formula; space group; system; method; remark; result
RbLaF4; R-3m; +1.6% biaxial strain in the (0001) plane, other dimensions held; MACE-MPA-0+D3(BJ) (machine-learned potential); -; "energy relative to the unstrained cell 3.789 meV/atom; mean in-plane stress, positive in tension 1.888 GPa"
ScInGaN3; P-3m1; -; HSE06; -; theoretical smallest direct gap 2.312 eV
Al2AsSb; P-4m2; -; LDA; -; electron effective mass 0.13 m_e
NbMnC; Pnc2; +3.6% uniaxial strain along [001]; PBE; -; "density of states within about 0.4 eV of the Fermi level 0.629 states/eV per atom; spin polarisation near the Fermi level 16.79 %; largest spin moment on one atom 1.888 μB"
Ni3Cu3Sn2; Pm; -; MACE-MPA-0 (machine-learned potential); without LO-TO splitting; highest zone-center phonon 214 cm-1
Pt2GeSi; Pmc2_1; -; r2SCAN; doubtful: it includes the strain energy of another functional's geometry; formation energy -0.57 eV/atom
h-magnesium oxide; P6_3/mmc; +2.25% uniaxial strain along [0001], other dimensions held; MACE-MPA-0 (machine-learned potential); -; "energy relative to the unstrained cell 3.960 meV/atom; uniaxial stress, positive in tension 4.811 GPa"
GeBi2Te4; -; sheet; PBE; -; theoretical band gap 0.96 eV